DFT results

- fluorinated (-111) surface of monoclinic HfO2 with 18.3 F atoms per nm², surface Hf atom (bonded to 4 F and 4 O; 2.2 Å below the adsorbate-free surface's top heavy atom) beside intact adsorbed trisilylamine, adsorption density 0.76 nm⁻²: HSE06 ΔSCF on r2SCAN+rVV10 geometries (remark: its lab check passed, but had no case like this; the surface is metastable, as it has a lower form; a bond of the surface opens; less sure for a transition metal in a compound) core-level Hf 4f7/2 binding-energy shift (relative to the substrate's own line) 1.02 eV